Within HSE06, Al4Co4Ni4CuAg3 in Immm (remark: doubtful: it relaxed to a cell whose proportions differ from the given one's by over 8%) is found to have a total magnetic moment per atom of 0.45 μ_B/atom.